Simulation summary

## diamond-cubic Ge (Fd-3m), Bi on Ge's site next to In on Ge's site, at the measured lattice, charge 0, atom: Bi with 3 Ge at 2.67 Å and 1 In at 2.81 Å, part of the defect
HSE06 ΔSCF on r²SCAN geometries results
remark: such values missed their lab check, which had only other elements; one k-point can split like atoms by about 0.3 eV; the frozen core may make Bi's shifts too large
Bi 4f core-level binding energy shift relative to substitutional Bi on the Ge site in charge state +1: -0.52 eV